DFT results

Mo$_2$SSe$_2$Te$_3$W [Cm, monoclinic]; r2SCAN+rVV10; atomic volume 23.3 Å^3/atom
SeSr$_6$Te$_5$ [C2/m, monoclinic]; PET-OMAD-S (machine-learned potential); atomic volume 34.9 Å^3/atom
CSiSnZr [P3m1, trigonal]; MACE-MPA-0 (machine-learned potential); atomic volume 19.0 Å^3/atom
ordered Cd$_{0.6}$Hg$_{0.4}$Te [R3m, rhombohedral]; Stillinger-Weber (force field); atomic volume 33.9 Å^3/atom